Computed values

Compound & Space group & Method & Bulk modulus K [GPa] \\
\hline
Hf$_2$Al$_6$Si & C2/m, no. 12 & r2SCAN & 106 \\
CaLaGe$_2$ & Amm2, no. 38 & r2SCAN & 60 \\
Sr$_3$CaZn$_8$ & R3m, no. 160 & r2SCAN & 45 \\
CaY$_2$Se$_4$ & Imma, no. 74 & r2SCAN+rVV10 & 48 \\
Pd7BiP2 & I4/mmm & r2SCAN & 152 \\
CeRhSi3 & I4mm & r2SCAN & 121 \\
La$_5$Ag$_3$ & P4/mmm, no. 123 & r2SCAN & 38 \\
Sr$_2$SnBiN & P4/mmm, no. 123 & r2SCAN+rVV10 & 55 \\